SiO2 on (110) silicon, interstitial H (charge -1; 8.2 Å into the Si from the interface; nearest its centre are H at 0.0 Å, Si at 1.7 Å and Si at 2.4 Å) in a stack by PBEsol on HSE06 geometries (remark: atoms' shifts narrowly missed their lab check; one small model of the interface) -> initial-state Si 2p binding-energy shift caused by the defect (mean over 5 atoms 4.4 Å from the defect's centre) -0.25 eV